Zn4SeO7 (space group F-43m)
functional: DFT (LDA)
remark: without LO-TO splitting
top optical phonon: 677 cm⁻¹

AlIn₃P₄ (space group P4̄m2, tetragonal)
functional: DFT (LDA)
elastic constant C33: 105.5 GPa
elastic constant C44: 48.38 GPa
Poisson's ratio (Hill average): 0.289
Vickers hardness (empirical estimate): 5.581 GPa
longitudinal speed of sound in a polycrystal: 5.342 km/s
transverse speed of sound in a polycrystal: 2.910 km/s

Ge₂Al₂S₅, 2D sheet
functional: DFT-PBE
ionization potential: 5.41 eV

tetramanganese nitride (Mn₄N) (space group Pm3̄m, cubic), -2.4% equibiaxial strain in (111)
functional: DFT-PBE
remark: doubtful
density of states at the Fermi level: 0.954 states/eV per atom
spin polarisation near the Fermi level: 62.60 %
largest spin moment on one atom: 2.995 μB
lab value: unstrained Mn4N (Pm-3m): ordered moment = 0.9 μB (for Mn, face-centre Mn site, antiparallel to corner Mn)